formula	system	method	remark	length of the Cr–Cl bond that is cleaved in the reaction [Å]	Cr–Cl Mayer BO (bond cleaved in the reaction)	length of the H–N bond that is cleaved in the reaction [Å]	H–N Mayer BO (bond cleaved in the reaction)	chromium–nitrogen distance for the bond that the reaction forms [Å]	Mayer bond order for the chromium–nitrogen bond established in the course of the reaction
product-side complex in the gas-phase protolytic ligand exchange CrO2Cl2 + N2H4 → CrO2(NH2NH)Cl + HCl	singlet state	ωB97X-D3(BJ)	spin-contaminated	3.89	0.03	2.97	0.00	1.91	0.66